At the DD-PBE0 level, interstitial O in amorphous In-Ga-Zn oxide (In:Ga:Zn = 1:2:1) (at a site where it rests at charge 0 as a peroxide ion, with O bonded to In at 2.11 Å, In at 2.21 Å, and O bonded to Zn at 2.03 Å, Zn at 2.21 Å, In at 2.25 Å) (remark: a learned potential made the glass; not checked against measurements, and a related check on crystals missed; a single hole may be bound too weakly; one site in one model) shows an acceptor level (0/−) below Ec of 0.52 eV, a double acceptor level (−/2−) below Ec of 1.90 eV, an acceptor level (0/−) above Ev of 3.32 eV and a double acceptor level (−/2−) above Ev of 1.94 eV.

At the r²SCAN level, a C adatom sitting over a second-layer C, with a dangling bond and three Si back-bonds, near the SiO2 interface on polar 4H-SiC faces (0.5 Å into the amorphous SiO2 from interface 1, the Si face, (0001), of 4H-SiC against SiO2, total charge +1, reaction: among the atoms of C-H + H on an anion, a step that breaks C-H and C-H and forms C-C, Si-C and H-H) (remark: one path at one site in one model; a more direct path may be much lower; more than one step, with one saddle converged; the same calculation in HSE06 missed its lab check) shows a forward activation energy of 2.95 eV and a back-reaction barrier, Eb,rev of 0.94 eV.